First-principles data

AlB2-type HfB$_2$, Cd$_{\mathrm{Hf}}$ defect, 1 in every 8 substituted by DFT-r2SCAN => N(E) within ~0.4 eV of E$_F$ 0.120 states/eV per atom
Cu$_2$Al$_3$ (space group P$\bar{3}$m1), Mg$_{\mathrm{Al}}$ defect (11-fold site), 1 in every 18 substituted by DFT-PBEsol => N(E) within ~0.4 eV of E$_F$ 0.268 states/eV per atom
Hf$_2$InC MAX phase, C$_{\mathrm{i}}^{0}$ defect, supercell of 32 atoms by DFT-PBEsol => N(E) within ~0.4 eV of E$_F$ 0.361 states/eV per atom
lautite (CuAsS), N$_{\mathrm{S}}$ defect, 1 in every 8 substituted by r2SCAN-L => N(E) within ~0.4 eV of E$_F$ 0.195 states/eV per atom